Calculated properties

crystal; system; method; remark; shortest Ru-Ni distance from the solute [angstrom]; shortest Ru-Al distance from the solute [angstrom]; QTAIM charge of the Ru solute [e]; Voronoi volume of the Ru solute [Å³]
Ru substituting for Al at the coincidence interface of NiAl(110) with Ru(0001); most stable site, one solute atom per 0.93 nm², matched at 8:15 surface cells, rotated by 30°, Ru strained by -0.2% and -2.2%; r2SCAN; an idealized interface, with no sites tried inside the Ru; 2.56; 2.58; -1.09; 12.4